First-principles data

compound	case	theory	kinetic energy of the Al along the normal (at 4.21 fs) [eV]	kinetic energy of the Al along the normal (at 8.71 fs) [eV]	kinetic energy of the Al along the normal (at 12.7 fs) [eV]	kinetic energy of the Al along the normal (at 17.81 fs) [eV]	kinetic energy of the Al along the normal (at 23.41 fs) [eV]	kinetic energy of the Al along the normal (at 28.55 fs) [eV]
AlN(10-10) slab whose top Al atoms each carry one F and whose top N atoms each carry one H	recoil ejection of Al from the surface, one trajectory with 23.61 eV imparted along the outward normal to Al lying 2.45 Å below the uppermost atom and held to the surface by 4 Al-N bonds, 0.93 nm² surface cell at 0 K	r2SCAN molecular dynamics	21.50	18.45	16.41	13.72	10.98	9.00